1. amorphous InGaZnO4 (cooled at 3 K/ps), O atom (of those within 4 Å) whose 1s level changes most at an O vacancy holding one H (charge +1): r2SCAN ΔSCF (remark: not checked against measurements; a learned potential made the glass; some sites include a lasting rearrangement of the glass) scatter (1σ) of the core-level O 1s binding-energy shift (over 21 sites) 0.47 eV